First-principles data

crystal, symmetry, case, theory, result, lab value
tetragonal holmium(III) arsenate (HoAsO4), "I41/amd, No. 141", -, r2SCAN+rVV10, calculated density 6.59 g/cm^3; energy relative to the most stable decomposition products 9 meV per atom, -
YIn3Se6, R3, -, DFT-r2SCAN, calculated density 5.65 g/cm^3; energy relative to the most stable decomposition products 68 meV per atom; cohesive energy 3.65 eV/atom, -
tetragonal MnCu3As2, "P4mm, No. 99", -, DFT-r2SCAN, calculated density 7.48 g/cm^3; energy relative to the most stable decomposition products 42 meV per atom; cohesive energy 3.55 eV/atom; density of states at the Fermi energy 0.22 per eV per atom, -
orthorhombic GeSi15C16, "Pmm2, No. 25", -, r2SCAN+rVV10, calculated density 3.42 g/cm^3; energy relative to the most stable decomposition products 24 meV per atom; cohesive energy 6.52 eV/atom, -
tetragonal V3ON3, "I-4, No. 82", NM calculation, DFT-r2SCAN, calculated density 5.27 g/cm^3; cohesive energy 5.87 eV/atom; density of states at the Fermi energy 0.493 per eV per atom, -
rhombohedral Ni4Al3Si, "R3, No. 146", -, DFT-r2SCAN, calculated density 6.08 g/cm^3; energy relative to the most stable decomposition products -1 meV per atom; density of states at the Fermi energy 0.24 per eV per atom, -
cubic Mg2GeS4, "Fd-3m, No. 227", -, DFT-r2SCAN, calculated density 3.03 g/cm^3; cohesive energy 3.79 eV/atom, -
tetragonal Ti2Ta3Ni13Te2, "P-4m2, No. 115", -, DFT-r2SCAN, calculated density 9.60 g/cm^3; energy relative to the most stable decomposition products 62 meV per atom; cohesive energy 5.28 eV/atom; density of states at the Fermi energy 0.45 per eV per atom, -
hexagonal LaOs, "P63/mmc, No. 194", -, DFT (LDA), calculated density 11.06 g/cm^3; energy relative to the most stable decomposition products 66 meV per atom; density of states at the Fermi energy 0.42 per eV per atom, -
Mg3W4O16, P-1, -, r2SCAN+U, calculated density 6.49 g/cm^3; energy relative to the most stable decomposition products 119 meV per atom, -
monoclinic tungstic oxide (WO3), "Cc, No. 9", -, DFT-r2SCAN, calculated density 5.70 g/cm^3; energy relative to the most stable decomposition products 25 meV per atom; cohesive energy 6.41 eV/atom, "WO3 (P21/c): density = 7.16 g/cm³ (specific gravity), cohesive energy = 2439.8 kJ/mol (atomisation enthalpy at 298 K)"
Rh2NbAl, P4/mmm, -, DFT-r2SCAN, calculated density 9.37 g/cm^3; energy relative to the most stable decomposition products -6 meV per atom; cohesive energy 6.06 eV/atom; density of states at the Fermi energy 0.51 per eV per atom, -
monoclinic LuCu3O6, "C2/m, No. 12", -, r2SCAN+U+rVV10, calculated density 6.96 g/cm^3; energy relative to the most stable decomposition products 128 meV per atom, -
orthorhombic Cu9Al, "Amm2, No. 38", -, DFT-r2SCAN, calculated density 8.47 g/cm^3; energy relative to the most stable decomposition products 38 meV per atom; cohesive energy 3.91 eV/atom; density of states at the Fermi energy 0.28 per eV per atom, -
tetragonal FeNi2Te, "I4/mmm, No. 139", -, DFT-r2SCAN, calculated density 7.43 g/cm^3; energy relative to the most stable decomposition products 29 meV per atom; cohesive energy 4.19 eV/atom; density of states at the Fermi energy 0.40 per eV per atom, -
rhombohedral Li3Ti6B14, "R-3m, No. 166", -, DFT-r2SCAN, calculated density 3.46 g/cm^3; energy relative to the most stable decomposition products 5 meV per atom; cohesive energy 6.11 eV/atom; density of states at the Fermi energy 0.11 per eV per atom, -
Sr2TiGeO6, P4/mmm, -, r2SCAN+rVV10, calculated density 5.71 g/cm^3; energy relative to the most stable decomposition products 22 meV per atom; cohesive energy 6.04 eV/atom, -
cubic calcium indium oxide (CaIn2O4), "Fd-3m, No. 227", -, DFT-PBEsol, calculated density 5.57 g/cm^3; energy relative to the most stable decomposition products 7 meV per atom, -
VSbO5, P2/c, -, r2SCAN+rVV10, calculated density 5.57 g/cm^3; cohesive energy 5.13 eV/atom, -
orthorhombic Na2BaCu4O8, "Immm, No. 71", -, DFT-r2SCAN, calculated density 4.29 g/cm^3; energy relative to the most stable decomposition products 27 meV per atom; cohesive energy 4.10 eV/atom, -
tetragonal BaNb2O3, "I4/mmm, No. 139", -, DFT-r2SCAN, calculated density 6.64 g/cm^3; energy relative to the most stable decomposition products 187 meV per atom; cohesive energy 6.31 eV/atom; density of states at the Fermi energy 0.35 per eV per atom, -
KTlLa4O4Te3, C2/m, -, DFT-r2SCAN, calculated density 6.29 g/cm^3; energy relative to the most stable decomposition products 31 meV per atom; cohesive energy 5.53 eV/atom, -
SnGe5, P-1, -, r2SCAN+rVV10, calculated density 5.46 g/cm^3; energy relative to the most stable decomposition products 23 meV per atom; cohesive energy 3.94 eV/atom, -
Mo2Pd, P-1, no spin, DFT-r2SCAN, calculated density 10.74 g/cm^3; cohesive energy 5.11 eV/atom; density of states at the Fermi energy 0.654 per eV per atom, -